First-principles data

At the MS2 level, Cu3PS4 (Pm) (+1.6% biaxial strain in the (001) plane) shows a DOS within ~0.2 eV of EF of 0.404 states/eV per atom.
According to AM05, As1 Br1 Fe2 (R3̄m) has a DOS within ~0.2 eV of EF of 1.420 states/eV per atom, a mean carrier speed at the Fermi energy of 1.713 10⁵ m/s, a spin polarization near EF of -61.11 % and a maximum spin magnetic moment on a single atom of 1.986 Bohr magnetons.
According to PBEsol, Y₄Se₃ (yttrium selenide) (R3̄m) has a DOS within ~0.2 eV of EF of 0.558 states/eV per atom, a Voigt–Reuss–Hill shear modulus of 36.44 GPa, an isotropic Young's modulus in the Voigt–Reuss–Hill (VRH) scheme of 93.69 GPa, a second-order elastic constant C11 of 124.3 GPa, a second-order elastic constant C12 of 32.25 GPa and a second-order elastic constant C13 of 57.66 GPa.
According to PBE, C1 S1 Sn2 (P6₃/mmc) has a DOS within ~0.2 eV of EF of 0.317 states/eV per atom.
According to PBEsol, Ta2N3 (P-3m1) has a DOS within ~0.2 eV of EF of 0.370 states/eV per atom.
At the r2SCAN level, TaNbW₅Mo intermetallic (R3m) (remark: doubtful) shows a DOS within ~0.2 eV of EF of 0.359 states/eV per atom.
According to LDA (VWN), BaAu₄Bi₂ intermetallic (R3̄m) has a DOS within ~0.2 eV of EF of 0.346 states/eV per atom.
According to LDA, PtCo3GeS2 (R-3m) has a DOS within ~0.2 eV of EF of 1.129 states/eV per atom, a spin polarization near EF of 1.30 % and a maximum spin magnetic moment on a single atom of 0.457 Bohr magnetons.
At the PBE+D3(BJ) level, WVS₄ (tungsten vanadium sulfide) (P6̄m2) ([11̄00] axis strained uniaxially by +1%) shows a DOS within ~0.2 eV of EF of 0.303 states/eV per atom, a spin polarization near EF of -39.79 %, a maximum spin magnetic moment on a single atom of 0.704 Bohr magnetons, an energy relative to the unstrained structure of 1.004 meV per atom and a longitudinal stress in uniaxial tension (+) or compression (−) of 2.027 GPa.
According to LDA, Au₃Cu₂Ag₃ intermetallic (P4̄m2) (remark: doubtful: the k-mesh, or the interpolation on it, may be too coarse) has a DOS within ~0.2 eV of EF of 0.326 states/eV per atom.
According to LDA, CoNiGe₄ (cobalt nickel germanide) (R3̄m) ([0001] axis strained uniaxially by +1%) has a DOS within ~0.2 eV of EF of 0.319 states/eV per atom, an energy relative to the unstrained structure of 0.588 meV per atom and a longitudinal stress in uniaxial tension (+) or compression (−) of 1.225 GPa.
According to PBE, YHf2Ta (Pmm2) has a DOS within ~0.2 eV of EF of 0.974 states/eV per atom and a mean carrier speed at the Fermi energy of 2.736 10⁵ m/s.